compound  system  theory  remark  reaction enthalpy ΔHr (298 K) [kJ/mol]
gas-phase silylation reaction Pt(acac)2 + SiHCl3 ⟶ Pt(SiCl3)(acac) + H(acac)  Hacac: acetylacetone (enol), acac: acetylacetonate  r2SCAN-D4//ωB97X-D3(BJ)  not checked against measurements; an atom bridges the metal and another atom in the product  44.0